Computed values

| Crystal | System | Functional | Remark | Minimum bond distance r_min(Mo–Mo) [Å] | Largest bonded Mo–Mo distance [Å] | Surface–adsorbate Mo–C bond length [Å] |
|---|---|---|---|---|---|---|
| bare Mo(110) | surface Mo atom (bonded to 10 Mo, and to C of the adsorbate; level with the adsorbate-free surface's top heavy atom; one of 2 alike) beside intact adsorbed NiCp2, coverage 0.89 per nm² | r2SCAN+rVV10 | partly dissociated, with a bond stretched by over 18%; at best metastable, as a reacted form is lower | 2.64 | 3.16 | 2.40 |